Calculations on an isolated pair of neutral Al and Pd atoms (lowest electronic state found) with scalar-relativistic r2SCAN yield an energy of the HOMO with the atoms 1.8 Å apart of -4.11 eV and an energy of the HOMO with the atoms 2 Å apart of -4.20 eV.
Calculations on the $\mathrm{Si_{Zr}}$ defect in ZrHfO$_{4}$ (space group No. 4) (ordered compound, μ$_{i}$ set to the pure elements) with HSE06 (remark: a hybrid suits this metal reservoir poorly; not checked against measurements) yield an E$_{form}$ (E$_{F}$ at midgap) of 4.57 eV, a most stable charge state with the Fermi level at midgap of 0.00 e, a defect formation energy of the 0 charge state for E$_{F}$ at the valence band edge of 4.57 eV, a defect formation energy of the -1 charge state for E$_{F}$ at the valence band edge of 9.51 eV and a defect formation energy of the -2 charge state for E$_{F}$ at the valence band edge of 14.47 eV.
With HSE06, we obtain for the $\mathrm{Au_{i}}$ defect in C (space group No. 227) (ground-state configuration along the migration path) (remark: the same calculation in r2SCAN missed its lab check) a defect relaxation volume in charge state -1 at E$_{F}$ = E$_{VBM}$ of 25.3 Å³ and a V$_{rel}$ (q = -1, E$_{F}$ = CBM) of 24.5 Å³.
Calculations on the reaction Si-O + H2O → Si-OH + H-O of one molecule with one Si-O bond in Na$_{2}$Si$_{2}$O$_{5}$ (amorphous) (single site picked for low TS energy, d(Si–O) = 1.57 Å, attacked Si coordination 4 O, leaving O coordination 1 Si + 3 Na, angles to the bond at that O = 119°, 119°, 120°) with PBE0-D3(BJ) on r2SCAN+rVV10 geometries (remark: a learned potential made the glass) yield a theoretical Γ-point band gap of the cell before the molecule is introduced of 6.00 eV and a theoretical band gap E$_{g}$ of the simulation cell (Γ point, pre-reactive complex) of 5.98 eV.
With harmonic transition-state theory on optB88-vdW//rev-vdW-DF2, we obtain for the elementary step P2_ads → 2 P_ads at the Si-terminated TaSi$_{2}$(10-12) surface (remark: the same calculation in rev-vdW-DF2 missed its lab check on barriers; the surface itself rearranges) a log10 of the forward rate coefficient in s⁻¹ at 200 °C of 6.8, a log10 of the forward rate coefficient in s⁻¹ at 300 °C of 7.9 and a log10 of the forward rate coefficient in s⁻¹ at 400 °C of 8.6.
With r2SCAN-D4/SMD//B3LYP-D4, we obtain for HF$_{2}$⁻-induced Si–N bond scission at the Si(OH)$_{2}$-NH unit of the silicon nitride model ring Si(OH)$_{2}$NH(SiH$_{2}$NH)$_{3}$ in water (3 additional explicit water molecules, 1 M etchant, associative mechanism) (remark: this method missed its lab check; in ωB97M-V/SMD it lies below a neighboring minimum, so is no barrier from that side) a Gibbs free energy change from the isolated reactants to transition state 3 (silicon–nitrogen bond scission) at 25 °C of 11.1 kJ mol⁻¹.
Calculations on PF3 adsorbed on Mo(110) with optB88-vdW//rev-vdW-DF2 (remark: the same calculation in rev-vdW-DF2 missed its lab check) yield an E$_{ad}$ (negative = bound) of -1.53 eV and a formation energy w.r.t. HF(g) + PH$_{3}$(g) + H$_{2}$(g) of -3.07 eV.
With PBEsol (partly with r2SCAN force constants) + T-matrix and Boltzmann transport, we obtain for the $\mathrm{H_{i}}$ defect in wurtzite ZnO (q = +1, defect density 1×10²⁰ cm⁻³, without phonon-carrier scattering) (remark: the same calculation in r2SCAN missed its lab check on dopants that give free carriers; the defect's scattering is probably a little low; rough, as an atom is too loosely held to be harmonic) an average inverse relaxation time for phonon-defect scattering at 1.5 THz of 130 ns⁻¹, an average inverse relaxation time for phonon-defect scattering at 2 THz of 70 ns⁻¹, an average inverse relaxation time for phonon-defect scattering at 3 THz of 54 ns⁻¹ and an average inverse relaxation time for phonon-defect scattering at 4 THz of 49 ns⁻¹.
Calculations on a surface F atom (bonded to Al; 0.1 Å below the adsorbate-free surface's top heavy atom; one of 2 alike) beside reacted HCl (split into Cl (on Al) and H (on F)) on AlN (0001) face with adsorbed fluorine (F/top-layer Al atomic ratio = 0.75) (at a coverage of 1.00/nm²) with PBEsol ΔSCF on r2SCAN+rVV10 geometries (remark: its lab check passed, but had no case like this; the slab has an unscreened polarization field; the slab's own field lowers the top's lines by roughly 0.55 eV against the substrate's; other products may be lower) yield a binding energy E$_{b}$ of the fluorine 1s level with respect to the vacuum level of the surface without adsorbates (calibrated to one measured line) of 690.44 eV.
Calculations on a C atom (in C9H23Al2O2; bonded to H, O and 2 C; one of 2 alike) of the adsorbed product of the step O-SiMe3* + [AlMe2(OiPr)]2 → O-Al2Me3(OiPr)2* + SiMe4 (earlier: SiMe3(NMe2) binds at O-H and loses NMe2 as HNMe2) on α-cristobalite SiO$_{2}$(101) with 4.9 Q³ silanols/nm² (at a coverage of 0.61/nm²) with PBEsol ΔSCF on r2SCAN+rVV10 geometries (remark: not checked against measurements; the product may have lower forms) yield a core-level C 1s binding-energy shift (relative to C bonded to H, O and 2 C in gaseous [AlMe2(OiPr)]2) of -0.25 eV.
Calculations on DMAC (AlMe2Cl) on bare Al(111) (coverage 0.91 × 10¹⁴ cm⁻², molecular state) with vdW-DF2 yield a d$_{min}$(Cl_ads-Al_surf) of 2.46 Å.
Calculations on self-trapped holes (a peroxide at charge +2) in amorphous Ga2O3 (mean over sites at the top of the valence band, Fermi level at the conduction band minimum, against the perfect film) with DD-PBE0 (remark: a learned potential made the glass; not checked against measurements, and a related check on crystals missed) yield a charged-state formation energy (q = +2) of 5.95 eV.
With r2SCAN+rVV10, we obtain for a single molybdenum adatom on a bare NiAl(110) surface (remark: this method missed its lab check on barriers; functionals disagree on its spin) an activation energy for adatom hopping along the easiest direction of 0.308 eV and an activation energy for surface diffusion by hopping, second-lowest-barrier direction of 0.389 eV.
Calculations on (Sc, Ta) co-doped monoclinic HfO$_{2}$ (P21/c) with 12.5% Sc and 12.5% Ta on the cation sites (unstressed, disorder represented by a single Hf$_{24}$Sc$_{4}$Ta$_{4}$O$_{64}$ quasirandom cell) with r2SCAN+rVV10 yield a mean q$_{B}$(Sc) of 2.12 e, a mean q$_{B}$(Hf) of 2.72 e, a mean q$_{B}$(Ta) of 3.04 e and a mean q$_{B}$(O) of -1.34 e.
With a collision-limit estimate on ωB97M-V//PBE0-D3(BJ), we obtain for the gas-phase reaction GaCl3(NCMe) → GaCl3 + MeCN (NCMe: acetonitrile) (remark: not checked against measurements) an upper-limit estimate of log10(k$_{∞}$ / s⁻¹) at T = 200 °C of 7.9, an upper-limit estimate of log10(k$_{∞}$ / s⁻¹) at T = 300 °C of 9.5 and an upper-limit estimate of log10(k$_{∞}$ / s⁻¹) at T = 400 °C of 10.7.
Calculations on the reaction Si-H* + SiCl4 → Si-Cl* + SiHCl3 on H-terminated Si(110) (one H per top-layer Si atom) (1.25 nm² of surface per supercell) with HSE06-D3(BJ)//r2SCAN+rVV10 (remark: not checked against measurements) yield a reaction energy before product desorption, relative to the separated reactants of -0.52 eV, a ΔE, separated reactants → separated products of -0.12 eV and a by-product desorption energy of 0.40 eV.